DFT results

[RPBE ΔSCF on r²SCAN+rVV10 geometries] bare Ru(0001) slab, surface Ru atom (bonded to H and 9 Ru, and to C of the adsorbate; level with the adsorbate-free surface's top heavy atom; one of 2 alike) beside reacted SiMe3(NHSiMe3) (split into C5H16NSi2 (on Ru) and CH3 (on Ru)), adsorbed at a surface density of 0.99 × 10¹⁴ per cm² (remark: its lab check passed, but had no case like this; other products may be lower): core-level Ru 3d5/2 binding energy (from the Fermi level, calibrated to one measured line) = 279.79 eV, core-level Ru 3d5/2 binding-energy shift (relative to the substrate's own line) = -0.21 eV
[PBEsol ΔSCF on r²SCAN+rVV10 geometries] RuAl(110) (clean surface), surface Ru atom (bonded to 6 Al and 4 Ru, and to Si and Br of the adsorbate; 0.2 Å above the adsorbate-free surface's top heavy atom) beside reacted SiBr4 (split into BrSi (on Ru), 2 × Br (on Al and Ru) and Br (on Ru)), adsorbed at a surface density of 1.00 × 10¹⁴ per cm² (remark: its lab check passed, but had no case like this; its calibration, in a metal, may not carry over; other products may be lower): core-level Ru 3d5/2 binding energy (from the Fermi level, calibrated to one measured line) = 279.06 eV
[r²SCAN ΔSCF on r²SCAN+rVV10 geometries] bare a-InGaZnO4 surface, Ru atom (bonded to 10 C, and to In of the surface) of intact adsorbed RuCp2, adsorbed at a surface density of 0.86 × 10¹⁴ per cm² (remark: its lab check passed, but had no case like this; one small patch, and a learned potential made the glass; its calibration, in a metal, may not carry over; a bond of the surface opens; less sure for a transition metal in a compound): core-level Ru 3d5/2 binding energy (from the vacuum level of the adsorbate-free surface, calibrated to one measured line) = 287.42 eV